First-principles data

r2SCAN run on K5CuBi2 [No. 166] finished: heat of formation = -0.42 eV per atom
N12 run on BaCu2TiS4 [No. 23] finished: heat of formation = -1.02 eV per atom
TM run on Cr3Ga2 [P4/mbm] (remark: not the ground state; doubtful: it includes the strain energy of another functional's geometry) finished: heat of formation = 0.27 eV per atom
PBEsol run on RbCu2Zn2As3 [No. 115] finished: heat of formation = -0.15 eV per atom
PBEsol run on ZrTiCo2 [No. 131] finished: heat of formation = -0.33 eV per atom
PET-OMAD-S (machine-learned potential) run on Be2Si2P3As [No. 5] finished: heat of formation = -0.34 eV per atom
LDA run on Hf2W2N3 [No. 44] (remark: doubtful: it includes the strain energy of another functional's geometry) finished: heat of formation = -1.35 eV per atom
PBEsol run on PbNi2F6 [No. 162] finished: heat of formation = -1.89 eV per atom